formula  symmetry  system  functional  remark  result
Cl adatom on a freestanding BiOCl monolayer  -  -  r²SCAN+rVV10  such values missed their lab check  ε(0/−) − E<sub>v</sub> 1.03 eV; E<sub>c</sub> − ε(0/−) 2.17 eV; ε(0/-1) vs. vacuum -6.68 eV
quartz-type germanium oxide  -  substitutional Y on the Ge site (Y<sub>Ge</sub>), net spin 1 μB at charge 0 and 0 μB at charge -1  DD-r²SCAN  the same atoms are lower as another defect; one vibration describes it poorly; such barriers missed their lab check, and real ones can be far lower  classical thermal barrier for electron capture from the 1D configuration-coordinate model, starting charge state 0 2.10 eV; Marcus barrier for electron capture in charge state 0 1.09 eV; E<sub>b</sub> (Marcus), hole capture, q = -1 0.23 eV
Mn at the Σ7 (321)[-111] symmetric tilt grain boundary in bcc Mo  -  substituting for Mo, 2.69 solute atoms per nm²  r²SCAN + Landauer transport  this method missed its lab check on pure metals' clean boundaries; the solute changed the boundary's structure; the functionals differ widely on the added resistance; what a magnetic solute adds depends strongly on the functional; the functionals differ on the solute's moment; may not be converged  spin-up specific resistance 1.89 fΩ m²; spin-down RA product 1.89 fΩ m²
hexagonal gallium(III) nitride  -  Sn–Fe defect pair (Sn<sub>Ga</sub>–Fe<sub>Ga</sub>), charge 0, spin 2, about Cs symmetry, nucleus: Fe with 4 N at 2.00 to 2.10 Å, part of the defect and with the most spin  r²SCAN on HSE06 geometries  transition-metal guests' couplings missed their lab check; the orbital term is left out, and may be large  isotropic hyperfine constant a of iron-57 -9.42 MHz; anisotropic ⁵⁷Fe hyperfine coupling constant b (A∥ = a + 2b) 4.75 MHz
clean Cu(111) surface  -  N atom (in C6H18N3Sn; bonded to 2 C and Sn, and to Cu of the surface) of reacted Sn(NMe2)4 (split into C6H18N3Sn (on Cu) and C2H6N (on Cu)), coverage 0.67 per nm²  PBEsol ΔSCF on r²SCAN+rVV10 geometries  not checked against measurements; other products may be lower  Fermi-referenced nitrogen 1s binding energy plus the adsorbate-free surface's work function, minus the 1s binding energy of nitrogen bonded to 2 C and Sn in gaseous Sn(NMe2)4 -0.54 eV
clean InAs(001) β2(2×4)  -  reaction Si2H6(g) → SiH3* + SiH3* (dissociative adsorption) at the two atoms of one dimer (bare As and bare As), the dimer is a top one, 2.96 nm² cell  RPBE//r²SCAN+rVV10  not checked against measurements  adsorption energy of the reactant before it reacts (negative values mean binding) 0.26 eV; energy of the product relative to the separated reactants 0.86 eV
gaseous Se(NHMe)2  -  name: bis(methylamido)selenium  binary-encounter-Bethe (BEB) theory on G0W0 levels//ωB97X-D3(BJ)  not checked against measurements  incident electron energy at maximum ionization cross section 70 eV
Si dangling bond (backed by two Si and one O) with Sb in place of the Si near the interface of HfO2/SiO2 on Si(001)  -  0.5 Å into the Si from interface 4, the lower (001) face of Si against SiO2  r2SCAN  one site in one model; not checked against measurements  passivation reaction energy (negative if exothermic) exchanging atoms with rhombohedral Sb and Si (Fermi level at mid-gap of Si) 0.00 eV
Al<sub>2</sub>SiO<sub>5</sub>-on-GaN heterostructure with (0001) substrate orientation  -  N atom (bonded to 3 Ga at 1.90 to 1.92 Å and 1 Al at 2.06 Å; 3.3 Å from the defect's centre; 1.0 Å into the GaN from the interface at the N face (000-1) of GaN) at an N dangling bond (backed by three Ga) with S in place of the N (charge 0; 0.6 Å into the GaN from the interface at the N face (000-1) of GaN) in a stack  r²SCAN ΔSCF on HSE06 geometries  atoms' shifts narrowly missed their lab check; one small model of the interface  N 1s XPS peak shift towards higher binding energy from the mean peak position inside defect-free GaN -0.64 eV
amorphous In-Ga oxide (In:Ga = 1:1)  -  O atom (bonded to 4 In; 2.85 Å from the defect) at an O vacancy holding one H (charge -1; as H on metal; the missing O was bonded to 3 In and 1 Ga; nearest metals Ga at 1.9 Å, In at 2.4 Å, In at 2.6 Å, In at 2.7 Å and In at 3.1 Å)  r2SCAN  such values missed their lab check; a learned potential made the glass; it may ionize in a larger cell; metals trap two of the electrons, and in HSE06 such forms are almost never as stable as charge +1; includes a lasting rearrangement of the glass  ¹⁷O NMR quadrupolar coupling parameter C_Q -2.42 MHz; asymmetry parameter η of the electric field gradient tensor 0.73
bare cubic TaN(100), distorted  -  C atom (bonded to 3 H and Si; one of 3 alike) of intact adsorbed SiMe3(OMe), coverage 0.65 per nm²  PBEsol ΔSCF on r²SCAN+rVV10 geometries  not checked against measurements; the thin slab distorts; the surface is metastable, as it has a lower form; the slab is probably too thin, so it may be 0.4 eV off; at best metastable, as a reacted form is lower; a charge-transfer final state, so the main line may lie higher  core-level C 1s binding-energy shift (relative to C bonded to 3 H and Si in gaseous SiMe3(OMe), after adding the adsorbate-free surface's work function) -0.37 eV
rutile GeO2 (P42/mnm) with Ce on 2.08% of the Ge sites (7.5×10²⁰ cm⁻³)  -  periodic array of neutral dopants, at the undoped r2SCAN lattice, site symmetry mmm, no spin-orbit coupling  LAK on r²SCAN geometries  not checked against measurements; another form is close in energy, and other methods may prefer it  mean energy of the second-lowest Ce f level in the conduction band (above the valence band edge) 3.55 eV; bottom of the second-lowest Ce f level in the conduction band (above the valence band edge) 3.39 eV; top of the second-lowest Ce f level in the conduction band (above the valence band edge) 3.70 eV; filling of the second-lowest Ce f level in the conduction band 0.0 %; share on Ce of the second-lowest Ce f level in the conduction band 84 %
otherwise hydrogen-terminated Si(111) surface  -  band of the bend of SiH bonded to three Si (4 modes per cell) at the reacting site after the step SiHCl3(g) → SiHCl2* + Cl* (at two neighbouring top atoms (bare Si and bare Si)), 1.2 nm² cell  PBEsol  not checked against measurements; the product may have lower forms  infrared band strength per cell for out-of-plane polarisation 0.1 km/mol
low-density non-crystalline InGaZnO<sub>4</sub> (mass density 5.24 g/cm³)  -  O atom (bonded to 1 In and 2 Ga; 3.86 Å from the defect) at an O vacancy with one H 2.8 Å away (charge -1; as H on metal; the missing O was bonded to 2 Ga and 2 Zn; the metals nearest to the vacant site are Ga at 1.5 Å, Ga at 1.6 Å, Zn at 2.5 Å, Zn at 2.8 Å and Ga at 3.6 Å)  r2SCAN  such values missed their lab check; a learned potential made the glass; metals trap two of the electrons, and in HSE06 such forms are almost never as stable as charge +1  ¹⁷O NMR quadrupolar coupling parameter C_Q 4.89 MHz; asymmetry parameter η of the electric field gradient tensor 0.29
hydroxylated m-HfO<sub>2</sub> (-111) bearing 2.3 on-top OH/nm² and 2.3 bridge-bonded OH/nm²  -  one impact of a neutral 25 eV Ar atom, incident along the normal, aimed at a point 0.1 Å from the highest Hf atom, on a line that passes 1.78 Å from O 0.7 Å below the top and 0.10 Å from Hf 1.7 Å below the top, slab at 0 K, at the moment of the greatest force on the projectile  r²SCAN molecular dynamics  the total energy wasn't well conserved; one trajectory, not a mean  kinetic energy E<sub>kin</sub> of the bombarding particle 1.22 eV
Al(C<sub>2</sub>H<sub>5</sub>)F* → Al(C<sub>2</sub>H<sub>5</sub>)* + F* on the Al-terminated D0₂₃ ZrAl<sub>3</sub>(110) surface  -  -  rev-vdW-DF2  this method missed its lab check  activation energy from the adsorbed reactant 0.44 eV
MgZnO<sub>2</sub> in space group Pmc2₁ doped to 1.3×10²¹ cm⁻³ with Ce on the Mg sublattice (6.25% of sites)  -  ordered alloy, periodic array of neutral dopants, at the undoped r2SCAN lattice  r2SCAN  not checked against measurements  average linear lattice strain if the cell were allowed to relax 0.786 %; linear strain along a after variable-cell relaxation 1.087 %; ε<sub>b</sub>, dopant-induced strain along b with the cell relaxed 0.671 %; fractional change in the c lattice constant if the supercell were relaxed 0.600 %; solute lattice expansion coefficient (linear strain per solute number density) 5.94 Å^3; calculated change in E<sub>g</sub> due only to the lattice strain from the dopants -0.066 eV
gas-phase ion-pair formation e⁻ + TeCl(NMe2) → TeCl⁻ + NMe2⁺ (rearranged) + e⁻  -  -  ωB97M-V//ωB97X-D3(BJ)  not checked against measurements  reaction threshold energy from thermochemistry at 0 K 5.38 eV
non-crystalline In–Ga–Zn oxide with [In]:[Ga]:[Zn] = 2:3:1  -  Zn atom (neighbours O at 1.94, 1.96 and 2.02 Å; H at 1.69 Å; nearest metal Ga at 3.08 Å; 1.69 Å from the defect) at an O vacancy holding one H (charge 0; as H on metal; the missing O was bonded to 1 In, 1 Ga and 1 Zn; nearest metals Ga at 1.9 Å, Zn at 2.0 Å, In at 2.1 Å, In at 3.2 Å and In at 3.2 Å)  r2SCAN  not checked against measurements; a learned potential made the glass; it may ionize in a larger cell; the isotropic part lacks core polarization; this form is never the stable one in HSE06  ⁶⁷Zn isotropic hyperfine parameter A<sub>iso</sub> 50.5 MHz; ⁶⁷Zn HFC tensor principal value of least magnitude 48.2 MHz; ⁶⁷Zn hyperfine principal value (intermediate in magnitude) 48.8 MHz; principal ⁶⁷Zn hyperfine coupling constant of largest magnitude 54.4 MHz
alpha-germanium  -  substitutional Cd dopant (Cd<sub>Ge</sub>), at the measured lattice, charge 0, spin 1, about C3v symmetry  HSE06  probably depends on the cell's size; sensitive to the k-mesh  sum of Cd atomic spin populations 0.17 electrons; sum of Ge atomic spin populations 1.84 electrons
a single Au adatom at an A step (with a square microfacet) of Ir(111)  -  -  PBEsol  -  ΔE(terrace → step foot) -0.913 eV
pre-reactive complex for the silylation reaction RuF5 + Si2Cl6 → Ru(SiCl3)F4 + SiCl3F in the gas phase  -  quartet  ωB97X-D3(BJ)  -  r(Ru–F) of the scissile bond 1.86 Å; Mayer bond order of the Ru–F bond broken in the reaction 0.74; internuclear distance R(Si-Si) of the bond that undergoes scission 2.33 Å; Mayer index for the Si–Si bond that undergoes scission 0.89; Ru-Si bond distance (bond that forms during the reaction) 3.67 Å; Mayer bond order of the new Ru–Si bond made by the reaction 0.00
insertion Pt(CH<sub>3</sub>)<sub>2</sub>(CO)<sub>2</sub>(g) + SiF<sub>2</sub>(g) → Pt(SiF<sub>2</sub>CH<sub>3</sub>)(CH<sub>3</sub>)(CO)<sub>2</sub>(g)  -  -  transition-state theory with Eckart tunneling on PBE0-D3(BJ)//ωB97X-D3(BJ)  the same calculation in ωB97M-V missed its lab check on rates; may be far slower at low pressure  log₁₀ of the second-order rate constant (cm³ molecule⁻¹ s⁻¹) in the infinite-pressure limit at 100 °C -14.2; log₁₀ of the second-order rate constant (cm³ molecule⁻¹ s⁻¹) in the infinite-pressure limit at 200 °C -14.4; log₁₀ of the second-order rate constant (cm³ molecule⁻¹ s⁻¹) in the infinite-pressure limit at 300 °C -14.5; log₁₀ of the second-order rate constant (cm³ molecule⁻¹ s⁻¹) in the infinite-pressure limit at 400 °C -14.5
clean beta-phase Si<sub>3</sub>N<sub>4</sub>(10-10) substrate after BCl<sub>3</sub> adsorption  -  coverage 0.76 per nm², reacted: split into BCl2 (on N) and Cl (on Si), 1 B-Cl bond opened  rev-vdW-DF2//r²SCAN+rVV10  not checked against measurements; other products may be lower  ΔE<sub>ads</sub>, reactive, from the gas phase (exothermic < 0) -4.22 eV
the reaction Ru(C6H6)(tmm)* → Ru(C6H6)* + tmm* on Ru(0001) precovered with 10.1 O per nm²  -  1.59 nm² cell, tmm: trimethylenemethane  optB88-vdW//rev-vdW-DF2  the same calculation in rev-vdW-DF2 missed its lab check on clean surfaces' barriers; the path may rise further; only an estimate, as no saddle converged  activation energy from the adsorbed reactant 0.62 eV; saddle-point energy with respect to the gaseous reactant -0.59 eV
Ti2N  P42/mnm  interstitial B, another low site, B takes a site of N and pushes that atom out, B next to 6 Ti and 1 N, host N displaced off the lattice sites, 0.18 Å from the nearest ideal N site  PBEsol on rescaled r²SCAN geometries  not checked against measurements  energy above the r2SCAN ground-state configuration (B coordinated by 6 Ti and 2 N, ZPE not included) 0.21 eV
wurtzite zinc(II) oxide  -  vacancy–S defect pair (V<sub>Zn</sub>–S<sub>O</sub>), in its lowest form at each charge  HSE06  not checked against measurements  ΔV<sub>rel</sub> (q = -2, E<sub>F</sub> = E<sub>V</sub>) 7.9 Å^3; relaxation volume ΔV<sub>rel</sub> of the -2 charge state, Fermi energy at the conduction band edge 2.7 Å^3; sensitivity of the defect formation energy to biaxial tensile strain in the (001) plane, charge state -2, electron chemical potential at the VBM -75 meV/%; lowest slope of formation energy vs. tensile strain among defect orientations, uniaxial stress along [100], charge -2, Fermi level at the valence band maximum -24 meV/%; upper limit over orientations of the formation energy vs. tensile strain slope, uniaxial stress along [100], charge -2, Fermi energy at the valence band edge -20 meV/%
3C-carborundum  -  vacancy–B defect pair (V<sub>Si</sub>–B<sub>Si</sub>), 3C polytype, charge -1, spin 1, about Cs symmetry, nucleus: B with 4 C at 1.66 to 1.79 Å, part of the defect, 4.96 Å from the atom with the most spin  HSE06  the ground state is unsure; may be spin-contaminated; in a test radical the isotropic part was over 25% off the all-electron value  isotropic hyperfine parameter a for ¹¹B 7.22 MHz; ¹¹B anisotropic hyperfine constant b (A∥ = a + 2b) -0.65 MHz
O-site vacancy in 5:1 Ga:Zn amorphous oxide (cation atomic ratio)  -  -  HSE06  a learned potential made the glass; not checked against measurements; the RPA puts such levels lower in energy  std. dev. over samples of the +2/0 transition energy level, most stable site for each charge 0.12 eV
amorphous In-Zn oxide (In:Zn = 5:1)  -  In atom (bonded to 6 O; 3.39 Å from the defect) at interstitial H (charge -1; as H on metal; nearest metals In at 1.8 Å, In at 1.9 Å, In at 2.1 Å, Zn at 3.1 Å and In at 3.4 Å)  HSE06 on r²SCAN geometries  such values missed their lab check, which had only other elements; a learned potential made the glass; the structure isn't a minimum in HSE06; usually not the lowest form at this charge  ¹¹⁵In NMR quadrupolar coupling parameter C_Q 185 MHz
O interstitial near the o-HfO<sub>2</sub>(100)/a-SiO<sub>2</sub> interface  -  0.5 Å into the amorphous SiO2 from interface 1, bonded to 1 Hf + 1 O at charge +1, bonded to 1 Hf + 1 Si at charge -2  HSE06  one site in one model  net spin magnetic moment in charge state +1 1 μ_B; nearest-neighbor distance of the O atom, to O, charge state +1 1.308 Å; intrinsic atomic orbital (IAO) partial charge of O in charge state +1 -0.09 e; Hirshfeld spin on the main spin-bearing atom, O, q = +1 0.63 μ_B
the reactant complex of the gas-phase protolysis TaF5 + PH3 → Ta(PH2)F4 + HF  -  singlet  ωB97X-D3(BJ)  -  entropy difference ΔS vs. free reactants (298 K, 1 bar) -137.3 J/(mol K); Hirshfeld group charge Q of the atoms originating from the first reactant -0.31 e